Simulation summary

According to r2SCAN+rVV10, the removal of one surface atom as Al(g) on aluminum (110) surface, bare before adsorption, with 17.8 × 10¹⁴ N atoms/cm² adsorbed (lateral cell area of 0.90 nm²) (remark: not checked against measurements; a rebuilt layer, which a real surface needn't reach; an upper bound) has a ΔE_rem (minimum over sites found, any ligands supplied by the surface) of 4.31 eV.

At the RPBE//r2SCAN+rVV10 level, the removal of one surface atom as SiBr3(g) on initially bare Si0.5Ge0.5(100), with buckled dimers (p(2×2)), after adsorbing 9.8 Br per nm² (lateral cell area of 1.23 nm²) (remark: not checked against measurements; a rebuilt layer, which a real surface needn't reach; an upper bound; one random arrangement of the alloy) shows a ΔE_rem (minimum over sites found, any ligands supplied by the surface) of 0.52 eV.

According to RPBE//r2SCAN+rVV10, the removal of one surface atom as H2O(g) on rearranged form of amorphous Ta2O5 with OH, after adsorbing 6.3 HF per nm² (1.27 nm² cell) (remark: not checked against measurements; a rebuilt layer, which a real surface needn't reach; an upper bound; one patch of a glass that a learned potential made) has a ΔE_rem (minimum over sites found, any ligands supplied by the surface) of 0.40 eV.

At the r2SCAN+rVV10 level, the removal of one surface atom as GeCl2(g) on clean p(2×2)-reconstructed Ge(100) surface with asymmetric (buckled) dimers after uptake of 6.3 Cl atoms/nm² (lateral cell area of 1.28 nm²) (remark: not checked against measurements; an upper bound) shows a ΔE_rem (minimum over sites found, any ligands supplied by the surface) of 3.69 eV.

At the r2SCAN+rVV10 level, the removal of one surface atom as CH4(g) on initially unpassivated, dimerized diamond (100) in the symmetric (2×1) structure, after adsorbing 15.8 hydrogen atoms per nm² (lateral cell area of 1.01 nm²) (remark: not checked against measurements; an upper bound; r2SCAN+rVV10's magnetism here may be an artefact) shows a ΔE_rem (minimum over sites found, any ligands supplied by the surface) of 8.74 eV.

According to RPBE//r2SCAN+rVV10, the removal of one surface atom as SiH4(g) on rearranged form of bare C54-TiSi2(001), after adsorbing 15.3 H per nm² (1.57 nm² cell) (remark: not checked against measurements; a rebuilt layer, which a real surface needn't reach; an upper bound) has a ΔE_rem (minimum over sites found, any ligands supplied by the surface) of 0.44 eV.

According to rev-vdW-DF2//r2SCAN+rVV10, the removal of one surface atom as W(g) on tungsten (110) surface, bare before adsorption, with 3.5 × 10¹⁴ Cl atoms/cm² adsorbed (lateral cell area of 0.85 nm²) (remark: not checked against measurements; an upper bound) has a ΔE_rem (minimum over sites found, any ligands supplied by the surface) of 9.76 eV.

According to r2SCAN+rVV10, the removal of one surface atom as HfF4(g) on hydroxylated monoclinic HfO2(-111), with 2.3 terminal OH and 2.3 bridging OH per nm², after replacing 3.1 OH per nm² by F (lateral cell area of 1.31 nm²) (remark: not checked against measurements; an upper bound) has a ΔE_rem (minimum over sites found, any ligands supplied by the surface) of 7.19 eV.

At the rev-vdW-DF2//r2SCAN+rVV10 level, the removal of one surface atom as SiH2(g) on Si(111) slab with H surface coverage of 15.6 atoms per square nanometre, built from the bare (2×2) surface with adatoms and rest atoms (lateral cell area of 1.53 nm²) (remark: not checked against measurements; a rebuilt layer, which a real surface needn't reach; an upper bound) shows a ΔE_rem (minimum over sites found, any ligands supplied by the surface) of 2.66 eV.

At the RPBE//r2SCAN+rVV10 level, the removal of one surface atom as Ag(g) on initially bare Ag(100), after adsorbing 3.0 Cl per nm² (1.33 nm² cell) (remark: not checked against measurements; an upper bound) shows a ΔE_rem (minimum over sites found, any ligands supplied by the surface) of 2.07 eV.

According to HSE06//r2SCAN+rVV10, the removal of one surface atom as GaCl3(g) on β-Ga2O3(010) prehydroxylated to 5.8 terminal and 5.8 bridging OH per nm² and then modified by exchanging 8.7 OH per nm² for Cl (lateral cell area of 1.37 nm²) (remark: not checked against measurements; a rebuilt layer, which a real surface needn't reach; an upper bound) has a ΔE_rem (minimum over sites found, any ligands supplied by the surface) of 0.80 eV.

At the r2SCAN+rVV10 level, the removal of one surface atom as CuCl(g) on copper (110) surface, bare before adsorption, with 8.4 × 10¹⁴ Cl atoms/cm² adsorbed (lateral cell area of 0.72 nm²) (remark: not checked against measurements; an upper bound) shows a ΔE_rem (minimum over sites found, any ligands supplied by the surface) of 3.65 eV.

According to RPBE//r2SCAN+rVV10, the removal of one surface atom as InCl(g) on Cl-covered InP(110) at a coverage of 2.7 Cl atoms/nm², starting from the clean surface (lateral cell area of 1.47 nm²) (remark: not checked against measurements; a rebuilt layer, which a real surface needn't reach; an upper bound) has a ΔE_rem (minimum over sites found, any ligands supplied by the surface) of 1.28 eV.

According to rev-vdW-DF2//r2SCAN+rVV10, the removal of one surface atom as TiO2(g) on O-covered TiN(100) at a coverage of 5.6 O atoms/nm², starting from the clean surface (lateral cell area of 0.71 nm²) (remark: not checked against measurements; a rebuilt layer, which a real surface needn't reach; an upper bound) has a ΔE_rem (minimum over sites found, any ligands supplied by the surface) of 9.77 eV.

At the rev-vdW-DF2//r2SCAN+rVV10 level, the removal of one surface atom as LaCl3(g) on HCl-adsorbed hydroxylated hexagonal La2O3(0001) (6.7 HCl nm⁻², rearranged OH termination) (lateral cell area of 1.20 nm²) (remark: not checked against measurements; a rebuilt layer, which a real surface needn't reach; an upper bound) shows a ΔE_rem (minimum over sites found, any ligands supplied by the surface) of 4.86 eV.

At the RPBE//r2SCAN+rVV10 level, the removal of one surface atom as MoO2Cl2(g) on Mo(110)-(2×1)-O (0.5 ML, threefold hollow sites) after adsorption of 3.6 Cl atoms/nm² (lateral cell area of 1.12 nm²) (remark: not checked against measurements; a rebuilt layer, which a real surface needn't reach; an upper bound) shows a ΔE_rem (minimum over sites found, any ligands supplied by the surface) of 4.51 eV.

At the RPBE//r2SCAN+rVV10 level, the removal of one surface atom as NiO(g) on O-covered NiAl(110) at a coverage of 1.1 O atoms/nm², starting from the clean surface (lateral cell area of 0.92 nm²) (remark: not checked against measurements; an upper bound) shows a ΔE_rem (minimum over sites found, any ligands supplied by the surface) of 6.17 eV.

According to r2SCAN+rVV10, the removal of one surface atom as MoO3(g) on monolayer MoS2, after replacing 8.6 S per nm² by 2 O each (1.40 nm² cell) (remark: not checked against measurements; a rebuilt layer, which a real surface needn't reach; an upper bound) has a ΔE_rem (minimum over sites found, any ligands supplied by the surface) of 5.01 eV.

At the r2SCAN+rVV10 level, the removal of one surface atom as ZnF2(g) on originally adsorbate-free amorphous InGaZnO4 following oxygen-to-fluorine exchange (3.4 O removed per nm², 2 F added per O removed) (lateral cell area of 1.16 nm²) (remark: not checked against measurements; a rebuilt layer, which a real surface needn't reach; an upper bound; one patch of a glass that a learned potential made) shows a ΔE_rem (minimum over sites found, any ligands supplied by the surface) of 4.00 eV.

At the rev-vdW-DF2//r2SCAN+rVV10 level, the removal of one surface atom as H2O(g) on OH-terminated α-quartz SiO2(0001) (9.7 geminal OH per nm²) after uptake of 2.8 HCl per nm² (lateral cell area of 1.44 nm²) (remark: not checked against measurements; an upper bound) shows a ΔE_rem (minimum over sites found, any ligands supplied by the surface) of 0.87 eV.

At the rev-vdW-DF2//r2SCAN+rVV10 level, the removal of one surface atom as SnF4(g) on fluorinated (110) face of rutile-phase SnO2 with, per square nanometer, 4.7 terminal and 4.7 bridging fluorine atoms and an additional 0.8 adsorbed HF (lateral cell area of 1.29 nm²) (remark: not checked against measurements; an upper bound; sensitive to the slab's thickness) shows a ΔE_rem (minimum over sites found, any ligands supplied by the surface) of 4.76 eV.

According to rev-vdW-DF2//r2SCAN+rVV10, the removal of one surface atom as TiF4(g) on TiO2(110) (rutile, initially clean) following 1:2 O-to-F exchange of 5.2 O/nm² (lateral cell area of 1.15 nm²) (remark: not checked against measurements; an upper bound; sensitive to the slab's thickness) has a ΔE_rem (minimum over sites found, any ligands supplied by the surface) of 3.13 eV.

According to rev-vdW-DF2//r2SCAN+rVV10, the removal of one surface atom as Ir(g) on initially bare Ir(111), after adsorbing 5.2 Br per nm² (0.76 nm² cell) (remark: not checked against measurements; an upper bound) has a ΔE_rem (minimum over sites found, any ligands supplied by the surface) of 8.29 eV.

At the r2SCAN+rVV10 level, the removal of one surface atom as H2O(g) on clean (100) surface of MgO following HF adsorption to a coverage of 5.7 molecules/nm² (lateral cell area of 1.41 nm²) (remark: not checked against measurements; a rebuilt layer, which a real surface needn't reach; an upper bound) shows a ΔE_rem (minimum over sites found, any ligands supplied by the surface) of 3.88 eV.

At the HSE06//r2SCAN+rVV10 level, the removal of one surface atom as AsF3(g) on clean (110) surface of GaAs following HF adsorption to a coverage of 4.4 molecules/nm² (lateral cell area of 1.35 nm²) (remark: not checked against measurements; an upper bound) shows a ΔE_rem (minimum over sites found, any ligands supplied by the surface) of 4.52 eV.

At the RPBE//r2SCAN+rVV10 level, the removal of one surface atom as NH3(g) on NH2/NH3-terminated AlN(0001) (3:1, one ligand on every top Al) after HF adsorption at 4.0 nm⁻² (lateral cell area of 1.00 nm²) (remark: not checked against measurements; an upper bound; the polar slab has an unscreened field) shows a ΔE_rem (minimum over sites found, any ligands supplied by the surface) of 0.10 eV.

At the rev-vdW-DF2//r2SCAN+rVV10 level, the removal of one surface atom as ZnF2(g) on fluorinated (0001) face of wurtzite-phase ZnO carrying 5.6 bridging fluorine atoms per square nanometer, after adsorbing 3.7 molecules of HF per square nanometer (lateral cell area of 1.08 nm²) (remark: not checked against measurements; a rebuilt layer, which a real surface needn't reach; an upper bound; the polar slab has an unscreened field) shows a ΔE_rem (minimum over sites found, any ligands supplied by the surface) of 3.48 eV.

According to RPBE//r2SCAN+rVV10, the removal of one surface atom as H2O(g) on hydroxyl-terminated bixbyite In2O3(111) (3.4 bridging OH nm⁻²) with an additional 1.1 HCl nm⁻² adsorbed (lateral cell area of 1.78 nm²) (remark: not checked against measurements; a rebuilt layer, which a real surface needn't reach; an upper bound) has a ΔE_rem (minimum over sites found, any ligands supplied by the surface) of 0.59 eV.

At the RPBE//r2SCAN+rVV10 level, the removal of one surface atom as SiF4(g) on initially bare CoSi2(111), ending in a Si-Co-Si trilayer, after adsorbing 8.2 F per nm² (lateral cell area of 1.10 nm²) (remark: not checked against measurements; an upper bound) shows a ΔE_rem (minimum over sites found, any ligands supplied by the surface) of 1.58 eV.

According to r2SCAN+rVV10, the removal of one surface atom as Ni(g) on nickel (111) surface, bare before adsorption, with 14.4 × 10¹⁴ S atoms/cm² adsorbed (lateral cell area of 0.62 nm²) (remark: not checked against measurements; a rebuilt layer, which a real surface needn't reach; an upper bound; its electronic state is in doubt) has a ΔE_rem (minimum over sites found, any ligands supplied by the surface) of 4.78 eV.

According to RPBE//r2SCAN+rVV10, the removal of one surface atom as Ru(g) on ruthenium (0001) surface, bare before adsorption, with 11.9 × 10¹⁴ H atoms/cm² adsorbed (lateral cell area of 0.76 nm²) (remark: not checked against measurements; an upper bound) has a ΔE_rem (minimum over sites found, any ligands supplied by the surface) of 7.42 eV.

At the HSE06//r2SCAN+rVV10 level, the removal of one surface atom as GaF3(g) on clean (10-10) surface of GaN following HF adsorption to a coverage of 9.1 molecules/nm² (lateral cell area of 0.99 nm²) (remark: not checked against measurements; a rebuilt layer, which a real surface needn't reach; an upper bound) shows a ΔE_rem (minimum over sites found, any ligands supplied by the surface) of 2.77 eV.